Q: What does r2SCAN+rVV10 give for the reaction SiH3Cl(g) → SiH3* + Cl* (dissociative adsorption) at the two atoms of one dimer (bare Si and bare Si) on (2×1)-reconstructed Si(001) slab with the remaining surface sites capped by Cl atoms (2.36 nm² cell)?
A: The outward dipole moment of the cell at the transition state relative to the unreacted surface is 0.27 e Å, the Hirshfeld partial charge of the reacting Cl at the TS is 0.05 e and the change in the cell's outward dipole (with the products adsorbed, from the surface before the step) is 0.06 e Å.